DFT results

Calculations on LuMgNO [Pmma, no. 51] with MACE-MPA-0 (machine-learned potential) yield an enthalpy of formation of -2.3 eV/atom. With PET-MAD-S 1.6 (machine-learned potential), we obtain for BaZnGeSi2 [I-4m2] an enthalpy of formation of -0.2 eV/atom. Calculations on SrAg6F8 [R-3] (+1.5% uniaxial strain along [1-100]) with DFT (PBEsol) yield a mean atomic volume of 15 Å3/atom. Calculations on Al<sub>2</sub>Ga<sub>2</sub>N<sub>3</sub>As [P3m1, no. 156] (+2% biaxial strain parallel to (0001)) with HSE06 hybrid DFT yield a mean atomic volume of 14 Å3/atom.